Calculated properties

TaNbO5 in Cm was studied in OFR2 (remark: doubtful: it relaxed to a cell whose proportions differ from the given one's by over 8%), where its energy relative to the composition-weighted average of Ta2O5 and Nb2O5 in their C2/m forms equals 1.513 meV/atom.